Computed values

Cu substituting for Si at the (110) twin boundary in MnP-type NiSi, 1.47 solute atoms per nm² by r2SCAN => smallest distance between an copper atom and any silicon atom 2.37 angstrom, smallest distance between an copper atom and any nickel atom 2.44 angstrom, Bader charge of the Cu solute 0.00 e, solute-induced expansion normal to the boundary (relative to the clean boundary) -0.05 angstrom